Calculations on Al4InP3As2 [R3m, no. 160] with DFT-LDA yield a directional harmonic mean hole mass ⟨1/mh*⟩⁻¹ of 0.311 m0.
With MACE-MPA-0 (machine-learned potential), we obtain for SrBaSe2O6 [R-3, no. 148] (uniaxial [1-100] strain of +1.5%) a strain energy Es of 0.717 meV/atom and a σ (uniaxial, tension positive) of 0.823 GPa.
Calculations on Sr2CaPbTe4 [P2/m] with BEEF-vdW (remark: doubtful) yield a conduction-band effective mass of 0.27 m0.
With HSE, we obtain for Ta2GaB [R3m] a softest optical mode frequency at q = 0 (negative if unstable) of 107.8 cm⁻¹.
With HSE, we obtain for TiHf3CN3 [Immm, no. 71] (remark: doubtful: it includes the strain energy of another functional's geometry) a formation energy of -1.6 eV per atom.
With HSE, we obtain for InIr2Y2 [Immm, no. 71] (-1.5% equibiaxial strain in (100)) a calculated VBM–CBM gap of 0.0 eV.
With PET-MAD-S 1.6 (machine-learned potential), we obtain for PtCsRbC2 [P3m1, no. 156] (remark: without LO-TO splitting) a highest-frequency Γ mode without LO–TO splitting of 1794 cm⁻¹.
With PET-OMAD-S (machine-learned potential), we obtain for RuIrGa2 [Fm-3m] a Voigt–Reuss–Hill shear modulus of 92.98 GPa, an isotropic Young's modulus in the Voigt–Reuss–Hill (VRH) scheme of 243.9 GPa, an elastic constant C11 of 331.1 GPa, an elastic constant C12 of 158.2 GPa, an elastic constant C44 of 97.60 GPa and a Hill-averaged Poisson ratio of 0.312.
Calculations on AlGaN2 [R3m, no. 160] (-1% equibiaxial strain in (0001)) with PET-OMat-S (machine-learned potential) yield a strain energy Es of 3.163 meV/atom and an average in-plane stress (σxx + σyy)/2 (tensile > 0) of -4.594 GPa.
With rMS-RPBEl, we obtain for AlIn2YN4 [Pm, no. 6] a V/N of 15 Å^3/atom.
Calculations on BeCd2MgSe4 [Pm, no. 6] with HSE yield a calculated VBM–CBM gap of 2.3 eV.
With GW (G0W0@HSE06), we obtain for CdCu2SiSeTe3 [Cm, no. 8] a calculated VBM–CBM gap of 1.2 eV.